Calculated properties

r2SCAN run on CaGaSbO5 (C2/c), 121Sb Mössbauer spectrum finished: isomer shift against InSb (Sb) = 8.64 mm/s, quadrupole coupling (Sb) = 1.37 mm/s, field gradient Vzz (Sb) = -3.12 ×10²¹ V/m², field gradient's asymmetry (Sb) = 0.60
r2SCAN run on Au3Sb (Pnma), 121Sb Mössbauer spectrum finished: isomer shift against InSb (Sb) = -2.57 mm/s, quadrupole coupling (Sb) = -1.14 mm/s, field gradient Vzz (Sb) = 2.59 ×10²¹ V/m², field gradient's asymmetry (Sb) = 0.06
r2SCAN run on La6Mg5Sb (Cmmm), 121Sb Mössbauer spectrum finished: isomer shift against InSb (Sb) = 1.01 mm/s, quadrupole coupling (Sb) = 1.74 mm/s, field gradient Vzz (Sb) = -3.97 ×10²¹ V/m², field gradient's asymmetry (Sb) = 0.92
r2SCAN run on Ca2Ni4SbAs3 (P-4m2), 121Sb Mössbauer spectrum finished: isomer shift against InSb (Sb) = 0.37 mm/s, quadrupole coupling (Sb) = 9.49 mm/s, field gradient Vzz (Sb) = -21.6 ×10²¹ V/m², field gradient's asymmetry (Sb) = 0.00